YInS3 (Cmc21)
functional: r2SCAN+D3(BJ)-ATM+SOC
calculated electronic band gap: 2.28 eV